Computed values

According to r²SCAN with HSE06's shift, amorphous Ge30Se50Te20 (remark: a learned potential made the glass; this method failed a lab check: Tauc gap, between like materials) has a computed E_Tauc of 1.16 eV.

According to r²SCAN with HSE06's shift, Zn–Ge–W–Sn–O glass (23.1 at.% Zn, 8.2 at.% Ge, 5.5 at.% W, 2.4 at.% Sn and 60.8 at.% O) (remark: a learned potential made the glass) has a computed E_Tauc of 3.69 eV and a refractive index (633 nm) of 1.939.

According to r²SCAN with HSE06's shift, Hf–Lu–Al–O glass (23.9 at.% Hf, 7.7 at.% Lu, 3.5 at.% Al and 64.8 at.% O) (remark: a learned potential made the glass) has a computed E_Tauc of 5.54 eV and a refractive index (633 nm) of 2.053.

According to r²SCAN with HSE06's shift, GeTe2Se2 glass (remark: a learned potential made the glass; this method failed a lab check: Tauc gap, between like materials) has a computed E_Tauc of 0.962 eV.

According to r²SCAN with HSE06's shift, Ge5Te2S3 glass (remark: a learned potential made the glass; this method failed a lab check: Tauc gap, between like materials) has a computed E_Tauc of 0.513 eV.

At the r²SCAN with HSE06's shift level, Ga2Ge2Sb3S3 glass (remark: a learned potential made the glass; this method failed a lab check: Tauc gap, between like materials) shows a computed E_Tauc of 0.307 eV.

According to r²SCAN with HSE06's shift, amorphous Zr60Bi31Hf9 oxide (remark: a learned potential made the glass) has a computed E_Tauc of 3.71 eV and a refractive index (633 nm) of 2.290.

According to r²SCAN with HSE06's shift, GeTeSe glass (atomic ratio Ge:Te:Se = 25:40:35) (remark: a learned potential made the glass; this method failed a lab check: Tauc gap, between like materials) has a computed E_Tauc of 0.893 eV.

At the r²SCAN with HSE06's shift level, AsSeS glass (atomic ratio As:Se:S = 5:75:20) (remark: a learned potential made the glass; this method failed a lab check: Tauc gap, between like materials) shows a computed E_Tauc of 1.56 eV.

At the r²SCAN with HSE06's shift level, amorphous Ta74Si26 oxide (remark: a learned potential made the glass) shows a computed E_Tauc of 4.90 eV and a refractive index (633 nm) of 1.903.

At the r²SCAN with HSE06's shift level, Si–Al–Y–O–N glass (18.4 at.% Si, 12 at.% Al, 9.6 at.% Y, 42 at.% O and 18 at.% N) (remark: a learned potential made the glass) shows a computed E_Tauc of 4.99 eV and a refractive index (633 nm) of 1.837.

At the r²SCAN with HSE06's shift level, La–Ti–O glass (23.5 at.% La, 13.8 at.% Ti and 62.8 at.% O) (remark: a learned potential made the glass) shows a computed E_Tauc of 4.73 eV and a refractive index (633 nm) of 2.107.

At the r²SCAN with HSE06's shift level, La–Ta–Nb–O glass (16.7 at.% La, 8.7 at.% Ta, 8 at.% Nb and 66.7 at.% O) (remark: a learned potential made the glass) shows a computed E_Tauc of 4.65 eV and a refractive index (633 nm) of 2.087.

At the r²SCAN with HSE06's shift level, Si–Y–Ca–O glass (19.2 at.% Si, 14 at.% Y, 3.7 at.% Ca and 63.1 at.% O) (remark: a learned potential made the glass) shows a computed E_Tauc of 6.32 eV and a refractive index (633 nm) of 1.730.

At the r²SCAN with HSE06's shift level, Si–B–O glass (23.9 at.% Si, 11.3 at.% B and 64.8 at.% O) (remark: a learned potential made the glass) shows a computed E_Tauc of 8.26 eV and a refractive index (633 nm) of 1.460.

At the r²SCAN with HSE06's shift level, GeSbSeS glass (atomic ratio Ge:Sb:Se:S = 20:26:5:49) (remark: a learned potential made the glass; this method failed a lab check: Tauc gap, between like materials) shows a computed E_Tauc of 1.33 eV.

According to r²SCAN with HSE06's shift, GeTeS glass (atomic ratio Ge:Te:S = 35:15:50) (remark: a learned potential made the glass; this method failed a lab check: Tauc gap, between like materials) has a computed E_Tauc of 1.54 eV.

At the r²SCAN with HSE06's shift level, Si–B–O–N glass (26.3 at.% Si, 13.6 at.% B, 34.3 at.% O and 25.8 at.% N) (remark: a learned potential made the glass) shows a computed E_Tauc of 5.24 eV and a refractive index (633 nm) of 1.710.

At the r²SCAN with HSE06's shift level, amorphous Si69La18Zr13 oxynitride with 58% N (remark: a learned potential made the glass) shows a computed E_Tauc of 3.88 eV and a refractive index (633 nm) of 2.035.

At the r²SCAN with HSE06's shift level, GeSiSe glass (atomic ratio Ge:Si:Se = 26:29:45) (remark: a learned potential made the glass; this method failed a lab check: Tauc gap, between like materials) shows a computed E_Tauc of 1.20 eV.

At the r²SCAN with HSE06's shift level, Si–Al–O glass (27.3 at.% Si, 7.3 at.% Al and 65.5 at.% O) (remark: a learned potential made the glass) shows a computed E_Tauc of 6.87 eV and a refractive index (633 nm) of 1.492.

At the r²SCAN with HSE06's shift level, Si–K–B–O glass (21.1 at.% Si, 12.2 at.% K, 7.3 at.% B and 59.3 at.% O) (remark: a learned potential made the glass) shows a computed E_Tauc of 6.43 eV and a refractive index (633 nm) of 1.480.

According to r²SCAN with HSE06's shift, amorphous Zr50Bi38Ti12 oxide (remark: a learned potential made the glass) has a computed E_Tauc of 3.71 eV and a refractive index (633 nm) of 2.309.

According to r²SCAN with HSE06's shift, Ta–Bi–O glass (19.6 at.% Ta, 12.5 at.% Bi and 67.8 at.% O) (remark: a learned potential made the glass) has a computed E_Tauc of 4.05 eV and a refractive index (633 nm) of 2.273.